DFT results

According to hybrid DFT (HSE06), substitutional titanium on the gallium site (Ti(Ga)) in ordered Ga₀.₈₇₅Al₀.₁₂₅As [F-43m] (ordered alloy, 24g, As×4 at 2.46 Å on average) has a shortest Ti–As separation, defect charge +1 of 2.47 Å, a displacement of Ti from the lattice site in charge state +1 of 0.07 Å, a shortest Ti–As separation, defect charge -1 of 2.53 Å and a displacement of Ti from the lattice site in charge state -1 of 0.01 Å.